Simulation summary

Q: What does PBE give for pre-perovskite lead titanate?
A: The calculated band gap is 2.38 eV.

Q: What does HSE06@PBE give for InBPSb (space group R3m) (at 1.5 GPa)?
A: The calculated band gap is 0.99 eV.